Computed values

Task: estimate the RPBE result for the Si adatom on the Zr-terminated Zr2Si(110) surface (CuAl2 structure) (bulk-terminated, minimum-surface-energy termination) (remark: not checked against measurements; this ideal face wouldn't be stable in equilibrium).
Answer: effective formation energy (against the bulk, stoichiometric crystal at 300 °C) 0.14 eV

Task: estimate the r²SCAN result for Al on Zr's site paired with one Zr vacancy in Al3Zr [I4/mmm] (D023 structure) (remark: this method missed its lab check on diffusion in compounds).
Answer: effective formation energy (stoichiometric crystal at 300 °C) 3.63 eV

Task: estimate the RPBE result for the point defect Si_i in nickel disilicide (NiSi2) [Fm-3m, no. 225] (remark: not checked against measurements; its lowest form is Si on Ni's site plus Ni interstitial; which defect holds an off-stoichiometry is unsure).
Answer: effective formation energy (stoichiometric crystal at 300 °C) 3.02 eV and binding energy (positive if they attract) (Si on Ni's site and Ni interstitial) 0.09 eV

Q: What does RPBE give for the Al adatom on Al/Au-terminated fluorite AuAl2(110) (without surface reconstruction) (remark: not checked against measurements; this ideal face wouldn't be stable in equilibrium)?
A: The effective formation energy (against the bulk, stoichiometric crystal at 300 °C) is 0.00 eV.